LDA predicts that orthorhombic Ti4ZnCoN2 (space group Amm2, No. 38) ((010) biaxial strain, ε = +2.4%) has a density of states within about 0.2 eV of the Fermi level of 0.662 states/eV per atom.
r²SCAN+rVV10 gives cubic TiIr4Pt (space group F-43m, No. 216) a density of states within about 0.2 eV of the Fermi level of 1.243 states/eV per atom.
r²SCAN gives cubic MgTiAuCu (space group F-43m, No. 216) a density of states within about 0.2 eV of the Fermi level of 0.543 states/eV per atom, a mean Fermi velocity of 3.899 10⁵ m/s, a Drude plasma energy (mean over directions) of 3.788 eV and a resistivity times mean free path, ρλ (mean over directions) of 14.91 10⁻¹⁶ Ω m².
GGA-PBEsol gives tetragonal GeSi6C (space group P-42m, No. 111) a density of states within about 0.2 eV of the Fermi level of 0.064 states/eV per atom.